Within SCAN+rVV10, a Cu atom occupying a Mg lattice site (Cu(Mg)) in hexagonal MgB2 (with 12.5% copper) is found to have a density of states within about 0.4 eV of the Fermi level of 0.207 states/eV per atom.

Within r2SCAN meta-GGA, a (11-20)-oriented HfTi3As2P2 surface (P3m1, No. 156) (3.6 Å thick layer) is found to have a density of states within about 0.2 eV of the Fermi level of 0.552 states/eV per atom.

A Re atom occupying an In lattice site (Re(In)) in CuAu-type CuInS2 (1/8 substitution) was studied in r2SCAN meta-GGA, where its lattice constant a equals 3.916 Å, its lattice constant c equals 5.434 Å, its mean distance from the doped site to its 4 nearest neighbours equals 2.281 Å and its change in volume per atom equals -1.833 %.

The (001) surface of LaGa3 (C2/m) (13.9 Å film) was studied in DFT-LDA, where its density of states within about 0.2 eV of the Fermi level equals 0.371 states/eV per atom.